Relaxed structures from a DFT study of IrCl(CO)3 adsorbed on Ir(111) precovered with 5.8 CO per nm²

They can include metastable forms and reference structures, such as a clean host or a free molecule. Learned potentials proposed many of the starting structures, and made any amorphous part.

A slab (C9ClIr97O9), relaxed in rev-vdW-DF2 with the first 64 atoms held:
116
Lattice="10.9144 0 0 -5.4572 9.4522 0 0 0 30" pbc="T T F"
Ir 1.364 0.788 6
Ir 4.093 0.788 6
Ir 6.822 0.788 6
Ir 9.55 0.788 6
Ir 0 3.151 6
Ir 2.729 3.151 6
Ir 5.457 3.151 6
Ir 8.186 3.151 6
Ir -1.364 5.514 6
Ir 1.364 5.514 6
Ir 4.093 5.514 6
Ir 6.822 5.514 6
Ir -2.729 7.877 6
Ir 0 7.877 6
Ir 2.729 7.877 6
Ir 5.457 7.877 6
Ir 0 0 8.228
Ir 2.729 0 8.228
Ir 5.457 0 8.228
Ir 8.186 0 8.228
Ir -1.364 2.363 8.228
Ir 1.364 2.363 8.228
Ir 4.093 2.363 8.228
Ir 6.822 2.363 8.228
Ir -2.729 4.726 8.228
Ir 0 4.726 8.228
Ir 2.729 4.726 8.228
Ir 5.457 4.726 8.228
Ir -4.093 7.089 8.228
Ir -1.364 7.089 8.228
Ir 1.364 7.089 8.228
Ir 4.093 7.089 8.228
Ir 0 1.575 10.456
Ir 2.729 1.575 10.456
Ir 5.457 1.575 10.456
Ir 8.186 1.575 10.456
Ir -1.364 3.938 10.456
Ir 1.364 3.938 10.456
Ir 4.093 3.938 10.456
Ir 6.822 3.938 10.456
Ir -2.729 6.301 10.456
Ir 0 6.301 10.456
Ir 2.729 6.301 10.456
Ir 5.457 6.301 10.456
Ir -4.093 8.665 10.456
Ir -1.364 8.665 10.456
Ir 1.364 8.665 10.456
Ir 4.093 8.665 10.456
Ir 1.364 0.788 12.684
Ir 4.093 0.788 12.684
Ir 6.822 0.788 12.684
Ir 9.55 0.788 12.684
Ir 0 3.151 12.684
Ir 2.729 3.151 12.684
Ir 5.457 3.151 12.684
Ir 8.186 3.151 12.684
Ir -1.364 5.514 12.684
Ir 1.364 5.514 12.684
Ir 4.093 5.514 12.684
Ir 6.822 5.514 12.684
Ir -2.729 7.877 12.684
Ir 0 7.877 12.684
Ir 2.729 7.877 12.684
Ir 5.457 7.877 12.684
Ir 5.474 0.015 14.904
Ir 8.178 0.004 14.948
Ir 9.538 2.341 14.884
Ir 1.359 2.365 14.895
Ir 4.106 2.385 14.921
Ir -0.005 4.726 14.889
Ir 2.715 4.73 14.905
Ir 5.46 4.716 14.907
Ir 8.18 4.716 14.88
Ir -4.098 7.106 14.891
Ir -1.33 7.08 14.909
Ir 1.377 7.101 14.891
Ir 4.083 7.095 14.895
Ir -2.724 9.449 14.887
Ir 5.449 9.434 14.911
Ir 6.82 2.354 14.966
Ir 0.009 1.558 17.034
Ir 2.715 1.561 17.032
Ir -1.367 3.929 17.021
Ir -2.727 6.302 17.033
Ir 2.708 6.285 17.04
Ir 5.466 6.304 17.027
Ir -1.366 8.655 17.035
Ir 4.073 3.959 17.12
Ir 1.339 3.862 17.203
Ir -0.056 6.287 17.246
Ir 5.402 1.586 17.287
Ir 8.23 1.591 17.285
Ir 6.843 3.985 17.275
Ir 1.338 8.646 17.262
Ir 4.119 8.615 17.285
Ir -4.041 8.654 17.305
C 5.084 1.619 19.11
C 8.467 1.697 19.118
C 6.971 4.275 19.101
C 4.207 8.362 19.113
C -3.741 8.714 19.131
C 1.235 8.674 19.105
C 1.085 3.526 19.174
C -0.36 6.078 19.248
Ir 1.553 5.483 19.408
Cl 3.916 4.628 19.473
O 0.797 2.661 19.929
O -1.295 6.251 19.958
O 4.874 1.655 20.246
O 7.071 4.448 20.238
O 8.615 1.763 20.262
O 4.263 8.176 20.253
O 1.169 8.746 20.259
O -3.531 8.762 20.264
C 1.622 5.837 21.265
O 1.655 6.074 22.389

A slab (C9ClIr97O9), relaxed in rev-vdW-DF2 with the first 64 atoms held:
116
Lattice="10.9144 0 0 -5.4572 9.4522 0 0 0 30" pbc="T T F"
Ir 1.364 0.788 6
Ir 4.093 0.788 6
Ir 6.822 0.788 6
Ir 9.55 0.788 6
Ir 0 3.151 6
Ir 2.729 3.151 6
Ir 5.457 3.151 6
Ir 8.186 3.151 6
Ir -1.364 5.514 6
Ir 1.364 5.514 6
Ir 4.093 5.514 6
Ir 6.822 5.514 6
Ir -2.729 7.877 6
Ir 0 7.877 6
Ir 2.729 7.877 6
Ir 5.457 7.877 6
Ir 0 0 8.228
Ir 2.729 0 8.228
Ir 5.457 0 8.228
Ir 8.186 0 8.228
Ir -1.364 2.363 8.228
Ir 1.364 2.363 8.228
Ir 4.093 2.363 8.228
Ir 6.822 2.363 8.228
Ir -2.729 4.726 8.228
Ir 0 4.726 8.228
Ir 2.729 4.726 8.228
Ir 5.457 4.726 8.228
Ir -4.093 7.089 8.228
Ir -1.364 7.089 8.228
Ir 1.364 7.089 8.228
Ir 4.093 7.089 8.228
Ir 0 1.575 10.456
Ir 2.729 1.575 10.456
Ir 5.457 1.575 10.456
Ir 8.186 1.575 10.456
Ir -1.364 3.938 10.456
Ir 1.364 3.938 10.456
Ir 4.093 3.938 10.456
Ir 6.822 3.938 10.456
Ir -2.729 6.301 10.456
Ir 0 6.301 10.456
Ir 2.729 6.301 10.456
Ir 5.457 6.301 10.456
Ir -4.093 8.665 10.456
Ir -1.364 8.665 10.456
Ir 1.364 8.665 10.456
Ir 4.093 8.665 10.456
Ir 1.364 0.788 12.684
Ir 4.093 0.788 12.684
Ir 6.822 0.788 12.684
Ir 9.55 0.788 12.684
Ir 0 3.151 12.684
Ir 2.729 3.151 12.684
Ir 5.457 3.151 12.684
Ir 8.186 3.151 12.684
Ir -1.364 5.514 12.684
Ir 1.364 5.514 12.684
Ir 4.093 5.514 12.684
Ir 6.822 5.514 12.684
Ir -2.729 7.877 12.684
Ir 0 7.877 12.684
Ir 2.729 7.877 12.684
Ir 5.457 7.877 12.684
Ir 5.474 0.003 14.888
Ir 8.198 0.005 14.915
Ir 1.35 2.361 14.867
Ir 4.1 2.366 14.879
Ir 6.822 2.354 14.934
Ir 9.547 2.36 14.905
Ir -2.708 4.723 14.918
Ir -0.006 4.732 14.889
Ir 2.741 4.743 14.879
Ir 5.484 4.734 14.893
Ir -4.091 7.088 14.946
Ir -1.368 7.085 14.897
Ir 1.382 7.097 14.899
Ir 4.101 7.082 14.946
Ir -2.722 9.442 14.914
Ir 5.45 9.428 14.922
Ir 0.058 1.576 17.035
Ir 1.413 3.906 17.026
Ir 4.092 3.935 17.027
Ir 0.018 6.331 17.034
Ir 2.729 1.603 17.083
Ir 6.847 3.947 17.051
Ir -4.069 8.688 17.121
Ir -1.323 8.693 17.094
Ir 1.353 8.669 17.056
Ir 5.471 1.606 17.236
Ir 8.201 1.591 17.279
Ir -1.28 3.937 17.28
Ir 5.484 6.249 17.281
Ir -2.667 6.314 17.286
Ir 2.688 6.267 17.283
Ir 4.096 8.665 17.257
C 8.249 1.651 19.123
C -0.794 3.877 19.067
C 2.372 6.038 19.094
C 5.485 5.987 19.114
C -2.457 6.292 19.119
C 4.014 8.564 19.101
C 5.316 2.091 19.152
Ir 3.782 0.745 19.367
Cl -3.892 8.935 19.502
O 5.787 2.869 19.916
O -0.454 3.835 20.172
O 2.163 5.879 20.221
O 3.929 8.462 20.249
O 8.305 1.684 20.276
O 5.475 5.819 20.256
O -2.294 6.244 20.263
C 2.964 1.946 20.611
C -0.683 9.067 20.554
O -0.046 8.399 21.236
O 2.467 2.67 21.347

A slab (C9ClIr97O9), relaxed in rev-vdW-DF2 with the first 64 atoms held:
116
Lattice="10.9144 0 0 -5.4572 9.4522 0 0 0 30" pbc="T T F"
Ir 1.364 0.788 6
Ir 4.093 0.788 6
Ir 6.822 0.788 6
Ir 9.55 0.788 6
Ir 0 3.151 6
Ir 2.729 3.151 6
Ir 5.457 3.151 6
Ir 8.186 3.151 6
Ir -1.364 5.514 6
Ir 1.364 5.514 6
Ir 4.093 5.514 6
Ir 6.822 5.514 6
Ir -2.729 7.877 6
Ir 0 7.877 6
Ir 2.729 7.877 6
Ir 5.457 7.877 6
Ir 0 0 8.228
Ir 2.729 0 8.228
Ir 5.457 0 8.228
Ir 8.186 0 8.228
Ir -1.364 2.363 8.228
Ir 1.364 2.363 8.228
Ir 4.093 2.363 8.228
Ir 6.822 2.363 8.228
Ir -2.729 4.726 8.228
Ir 0 4.726 8.228
Ir 2.729 4.726 8.228
Ir 5.457 4.726 8.228
Ir -4.093 7.089 8.228
Ir -1.364 7.089 8.228
Ir 1.364 7.089 8.228
Ir 4.093 7.089 8.228
Ir 0 1.575 10.456
Ir 2.729 1.575 10.456
Ir 5.457 1.575 10.456
Ir 8.186 1.575 10.456
Ir -1.364 3.938 10.456
Ir 1.364 3.938 10.456
Ir 4.093 3.938 10.456
Ir 6.822 3.938 10.456
Ir -2.729 6.301 10.456
Ir 0 6.301 10.456
Ir 2.729 6.301 10.456
Ir 5.457 6.301 10.456
Ir -4.093 8.665 10.456
Ir -1.364 8.665 10.456
Ir 1.364 8.665 10.456
Ir 4.093 8.665 10.456
Ir 1.364 0.788 12.684
Ir 4.093 0.788 12.684
Ir 6.822 0.788 12.684
Ir 9.55 0.788 12.684
Ir 0 3.151 12.684
Ir 2.729 3.151 12.684
Ir 5.457 3.151 12.684
Ir 8.186 3.151 12.684
Ir -1.364 5.514 12.684
Ir 1.364 5.514 12.684
Ir 4.093 5.514 12.684
Ir 6.822 5.514 12.684
Ir -2.729 7.877 12.684
Ir 0 7.877 12.684
Ir 2.729 7.877 12.684
Ir 5.457 7.877 12.684
Ir 1.353 2.368 14.858
Ir 4.11 2.361 14.879
Ir 9.545 2.37 14.899
Ir -2.712 4.726 14.926
Ir -0.005 4.737 14.891
Ir 2.743 4.737 14.877
Ir 5.487 4.733 14.895
Ir -4.084 7.086 14.935
Ir -1.356 7.089 14.901
Ir 1.369 7.093 14.901
Ir 4.088 7.077 14.925
Ir -2.71 9.439 14.918
Ir 0.014 9.45 14.916
Ir 2.723 9.443 14.918
Ir 5.452 9.433 14.901
Ir 6.829 2.342 14.954
Ir 0.05 1.576 17.026
Ir 1.404 3.908 17.024
Ir 4.108 3.929 17.027
Ir 0.015 6.314 17.035
Ir 2.725 1.61 17.063
Ir 6.842 3.945 17.067
Ir -4.101 8.695 17.11
Ir -1.362 8.704 17.119
Ir 4.112 8.66 17.053
Ir 5.465 1.618 17.247
Ir 8.234 1.575 17.266
Ir -1.293 3.945 17.286
Ir -2.679 6.323 17.287
Ir 2.726 6.25 17.278
Ir 5.471 6.28 17.276
Ir 1.369 8.652 17.274
C 8.527 1.476 19.093
C -0.868 3.949 19.088
C 2.522 5.902 19.084
C 5.455 6.112 19.118
C -2.512 6.372 19.123
C 1.38 8.552 19.111
C 5.358 1.914 19.217
Ir 3.645 0.799 19.384
Cl -4.234 9.042 19.471
O 5.946 2.536 20.04
O 8.749 1.391 20.223
O -0.568 3.965 20.204
O 2.388 5.668 20.208
O 5.436 5.974 20.264
O -2.389 6.374 20.272
O 1.426 8.488 20.265
C 2.793 2.104 20.46
C -1.28 9.209 20.9
O 2.248 2.863 21.126
O -1.063 8.631 21.866

A slab (C9ClIr97O9), relaxed in rev-vdW-DF2 with the first 64 atoms held:
116
Lattice="10.9144 0 0 -5.4572 9.4522 0 0 0 30" pbc="T T F"
Ir 1.364 0.788 6
Ir 4.093 0.788 6
Ir 6.822 0.788 6
Ir 9.55 0.788 6
Ir 0 3.151 6
Ir 2.729 3.151 6
Ir 5.457 3.151 6
Ir 8.186 3.151 6
Ir -1.364 5.514 6
Ir 1.364 5.514 6
Ir 4.093 5.514 6
Ir 6.822 5.514 6
Ir -2.729 7.877 6
Ir 0 7.877 6
Ir 2.729 7.877 6
Ir 5.457 7.877 6
Ir 0 0 8.228
Ir 2.729 0 8.228
Ir 5.457 0 8.228
Ir 8.186 0 8.228
Ir -1.364 2.363 8.228
Ir 1.364 2.363 8.228
Ir 4.093 2.363 8.228
Ir 6.822 2.363 8.228
Ir -2.729 4.726 8.228
Ir 0 4.726 8.228
Ir 2.729 4.726 8.228
Ir 5.457 4.726 8.228
Ir -4.093 7.089 8.228
Ir -1.364 7.089 8.228
Ir 1.364 7.089 8.228
Ir 4.093 7.089 8.228
Ir 0 1.575 10.456
Ir 2.729 1.575 10.456
Ir 5.457 1.575 10.456
Ir 8.186 1.575 10.456
Ir -1.364 3.938 10.456
Ir 1.364 3.938 10.456
Ir 4.093 3.938 10.456
Ir 6.822 3.938 10.456
Ir -2.729 6.301 10.456
Ir 0 6.301 10.456
Ir 2.729 6.301 10.456
Ir 5.457 6.301 10.456
Ir -4.093 8.665 10.456
Ir -1.364 8.665 10.456
Ir 1.364 8.665 10.456
Ir 4.093 8.665 10.456
Ir 1.364 0.788 12.684
Ir 4.093 0.788 12.684
Ir 6.822 0.788 12.684
Ir 9.55 0.788 12.684
Ir 0 3.151 12.684
Ir 2.729 3.151 12.684
Ir 5.457 3.151 12.684
Ir 8.186 3.151 12.684
Ir -1.364 5.514 12.684
Ir 1.364 5.514 12.684
Ir 4.093 5.514 12.684
Ir 6.822 5.514 12.684
Ir -2.729 7.877 12.684
Ir 0 7.877 12.684
Ir 2.729 7.877 12.684
Ir 5.457 7.877 12.684
Ir 5.464 0.012 14.912
Ir 8.175 0.011 14.918
Ir 9.543 2.346 14.882
Ir 1.369 2.356 14.903
Ir 4.109 2.373 14.929
Ir 6.826 2.368 14.949
Ir -2.728 4.726 14.883
Ir -0.003 4.731 14.893
Ir 2.719 4.719 14.901
Ir 5.46 4.714 14.909
Ir -4.088 7.111 14.893
Ir -1.345 7.097 14.926
Ir 1.363 7.1 14.875
Ir 4.091 7.09 14.887
Ir -2.72 9.447 14.907
Ir 5.441 9.435 14.912
Ir 0.002 1.562 17.035
Ir 2.722 1.565 17.046
Ir -1.361 3.92 17.021
Ir -2.738 6.302 17.038
Ir 2.703 6.29 17.028
Ir 5.461 6.306 17.025
Ir 4.079 3.958 17.123
Ir 1.354 8.639 17.053
Ir 1.352 3.859 17.214
Ir -0.029 6.276 17.241
Ir 5.444 1.586 17.27
Ir 8.227 1.573 17.285
Ir 6.85 3.996 17.277
Ir -1.351 8.649 17.289
Ir 4.061 8.607 17.292
Ir -4.098 8.658 17.287
C 5.452 1.726 19.114
C 8.48 1.69 19.115
C 6.978 4.315 19.099
C 3.88 8.351 19.11
C -4.137 8.715 19.134
C -1.244 8.655 19.13
C 1.154 3.519 19.188
C -0.361 5.89 19.215
Ir 1.584 5.502 19.394
Cl 3.933 4.632 19.483
O -1.332 5.843 19.898
O 0.899 2.658 19.955
O 7.057 4.507 20.234
O 3.754 8.175 20.247
O 5.478 1.843 20.262
O 8.653 1.777 20.254
O -1.155 8.666 20.282
O -4.17 8.755 20.287
C 1.617 5.952 21.231
O 1.623 6.255 22.34

A slab (C9ClIr97O9), relaxed in rev-vdW-DF2 with the first 64 atoms held:
116
Lattice="10.9144 0 0 -5.4572 9.4522 0 0 0 30" pbc="T T F"
Ir 1.364 0.788 6
Ir 4.093 0.788 6
Ir 6.822 0.788 6
Ir 9.55 0.788 6
Ir 0 3.151 6
Ir 2.729 3.151 6
Ir 5.457 3.151 6
Ir 8.186 3.151 6
Ir -1.364 5.514 6
Ir 1.364 5.514 6
Ir 4.093 5.514 6
Ir 6.822 5.514 6
Ir -2.729 7.877 6
Ir 0 7.877 6
Ir 2.729 7.877 6
Ir 5.457 7.877 6
Ir 0 0 8.228
Ir 2.729 0 8.228
Ir 5.457 0 8.228
Ir 8.186 0 8.228
Ir -1.364 2.363 8.228
Ir 1.364 2.363 8.228
Ir 4.093 2.363 8.228
Ir 6.822 2.363 8.228
Ir -2.729 4.726 8.228
Ir 0 4.726 8.228
Ir 2.729 4.726 8.228
Ir 5.457 4.726 8.228
Ir -4.093 7.089 8.228
Ir -1.364 7.089 8.228
Ir 1.364 7.089 8.228
Ir 4.093 7.089 8.228
Ir 0 1.575 10.456
Ir 2.729 1.575 10.456
Ir 5.457 1.575 10.456
Ir 8.186 1.575 10.456
Ir -1.364 3.938 10.456
Ir 1.364 3.938 10.456
Ir 4.093 3.938 10.456
Ir 6.822 3.938 10.456
Ir -2.729 6.301 10.456
Ir 0 6.301 10.456
Ir 2.729 6.301 10.456
Ir 5.457 6.301 10.456
Ir -4.093 8.665 10.456
Ir -1.364 8.665 10.456
Ir 1.364 8.665 10.456
Ir 4.093 8.665 10.456
Ir 1.364 0.788 12.684
Ir 4.093 0.788 12.684
Ir 6.822 0.788 12.684
Ir 9.55 0.788 12.684
Ir 0 3.151 12.684
Ir 2.729 3.151 12.684
Ir 5.457 3.151 12.684
Ir 8.186 3.151 12.684
Ir -1.364 5.514 12.684
Ir 1.364 5.514 12.684
Ir 4.093 5.514 12.684
Ir 6.822 5.514 12.684
Ir -2.729 7.877 12.684
Ir 0 7.877 12.684
Ir 2.729 7.877 12.684
Ir 5.457 7.877 12.684
Ir 2.724 0.002 14.88
Ir 5.471 0.024 14.89
Ir 8.193 0.008 14.907
Ir 1.349 2.377 14.909
Ir 4.106 2.386 14.921
Ir 9.539 2.356 14.918
Ir -0.007 4.72 14.917
Ir 2.719 4.722 14.898
Ir 5.463 4.717 14.903
Ir 8.191 4.708 14.907
Ir -4.088 7.101 14.895
Ir -1.341 7.064 14.908
Ir 1.372 7.096 14.872
Ir 4.101 7.094 14.882
Ir 5.45 9.446 14.917
Ir 6.825 2.368 14.96
Ir 2.717 1.558 17.034
Ir -2.728 6.313 17.044
Ir 2.72 6.308 17.016
Ir 5.468 6.31 17.022
Ir 1.348 8.646 17.038
Ir -1.358 8.655 17.027
Ir 0.014 1.551 17.053
Ir 4.08 3.952 17.111
Ir -1.364 3.929 17.235
Ir 1.381 3.882 17.223
Ir -0.018 6.349 17.23
Ir 5.402 1.539 17.301
Ir 8.186 1.532 17.275
Ir 6.804 3.974 17.268
Ir 4.099 8.611 17.293
Ir -4.044 8.659 17.307
C 5.097 1.383 19.121
C 8.114 1.369 19.115
C -1.356 3.901 19.084
C 6.784 4.185 19.105
C 4.13 8.33 19.116
C -3.799 8.724 19.142
C 1.364 3.616 19.215
C -0.156 6.502 19.264
Ir 1.656 5.654 19.382
Cl 3.965 4.672 19.453
O 1.32 2.755 20.019
O -0.971 6.962 19.992
O -1.358 3.871 20.238
O 4.888 1.283 20.253
O 8.038 1.257 20.262
O 6.798 4.298 20.255
O 4.176 8.128 20.254
O -3.637 8.776 20.282
C 1.786 6.037 21.229
O 1.852 6.31 22.344

A slab (C6Ir96O6), relaxed in rev-vdW-DF2 with the first 64 atoms held:
108
Lattice="10.9144 0 0 -5.4572 9.4522 0 0 0 30" pbc="T T F"
Ir 1.364 0.788 6
Ir 4.093 0.788 6
Ir 6.822 0.788 6
Ir 9.55 0.788 6
Ir 0 3.151 6
Ir 2.729 3.151 6
Ir 5.457 3.151 6
Ir 8.186 3.151 6
Ir -1.364 5.514 6
Ir 1.364 5.514 6
Ir 4.093 5.514 6
Ir 6.822 5.514 6
Ir -2.729 7.877 6
Ir 0 7.877 6
Ir 2.729 7.877 6
Ir 5.457 7.877 6
Ir 0 0 8.228
Ir 2.729 0 8.228
Ir 5.457 0 8.228
Ir 8.186 0 8.228
Ir -1.364 2.363 8.228
Ir 1.364 2.363 8.228
Ir 4.093 2.363 8.228
Ir 6.822 2.363 8.228
Ir -2.729 4.726 8.228
Ir 0 4.726 8.228
Ir 2.729 4.726 8.228
Ir 5.457 4.726 8.228
Ir -4.093 7.089 8.228
Ir -1.364 7.089 8.228
Ir 1.364 7.089 8.228
Ir 4.093 7.089 8.228
Ir 0 1.575 10.456
Ir 2.729 1.575 10.456
Ir 5.457 1.575 10.456
Ir 8.186 1.575 10.456
Ir -1.364 3.938 10.456
Ir 1.364 3.938 10.456
Ir 4.093 3.938 10.456
Ir 6.822 3.938 10.456
Ir -2.729 6.301 10.456
Ir 0 6.301 10.456
Ir 2.729 6.301 10.456
Ir 5.457 6.301 10.456
Ir -4.093 8.665 10.456
Ir -1.364 8.665 10.456
Ir 1.364 8.665 10.456
Ir 4.093 8.665 10.456
Ir 1.364 0.788 12.684
Ir 4.093 0.788 12.684
Ir 6.822 0.788 12.684
Ir 9.55 0.788 12.684
Ir 0 3.151 12.684
Ir 2.729 3.151 12.684
Ir 5.457 3.151 12.684
Ir 8.186 3.151 12.684
Ir -1.364 5.514 12.684
Ir 1.364 5.514 12.684
Ir 4.093 5.514 12.684
Ir 6.822 5.514 12.684
Ir -2.729 7.877 12.684
Ir 0 7.877 12.684
Ir 2.729 7.877 12.684
Ir 5.457 7.877 12.684
Ir 5.478 0.015 14.911
Ir 1.356 2.343 14.885
Ir 9.531 2.338 14.899
Ir 4.116 2.351 14.892
Ir -0.008 4.722 14.884
Ir 2.742 4.732 14.89
Ir 5.473 4.72 14.897
Ir 8.172 4.71 14.897
Ir -4.094 7.104 14.899
Ir -1.361 7.095 14.879
Ir 1.377 7.113 14.889
Ir 4.098 7.107 14.896
Ir -2.725 9.448 14.894
Ir 5.45 9.437 14.927
Ir 8.18 0.001 14.959
Ir 6.825 2.353 14.968
Ir 2.707 1.602 17.045
Ir -2.684 6.295 17.047
Ir 5.461 6.289 17.043
Ir -1.352 8.629 17.038
Ir 0.038 1.604 17.062
Ir -1.313 3.948 17.054
Ir 1.375 3.938 17.061
Ir 4.062 3.95 17.055
Ir 0.002 6.262 17.05
Ir 2.734 6.251 17.051
Ir 5.402 1.581 17.279
Ir 8.233 1.592 17.271
Ir 6.829 3.989 17.287
Ir 1.343 8.603 17.282
Ir 4.126 8.618 17.279
Ir -4.028 8.656 17.306
C 5.127 1.611 19.109
C 8.379 1.678 19.113
C 6.793 4.309 19.109
C 1.147 8.361 19.106
C 4.188 8.371 19.11
C -3.738 8.697 19.129
O 6.766 4.517 20.246
O 1.022 8.203 20.244
O 4.956 1.641 20.252
O 8.459 1.729 20.265
O 4.229 8.201 20.252
O -3.532 8.728 20.266
